| Crystal | System | Method | Remark | Segregation energy relative to the same defect in bulk RuAl (negative = favourable) [eV] |
|---|---|---|---|---|
| diffusion of the pair of substitutional Ge and a vacancy on Ru sites along the Σ3 (111)[1-10] symmetric tilt grain boundary in CsCl-type RuAl | - | GGA-PBEsol | not checked against measurements | -1.57 |
| diffusion of the Ru self-interstitial along the coincidence interface of RuAl(110) with Ti-terminated TiN(111) | matched at 13:21 surface cells, rotated by 11.3°, TiN strained by 1.7% and -1.2% | r²SCAN | this method missed its lab check; an idealized interface | -1.55 |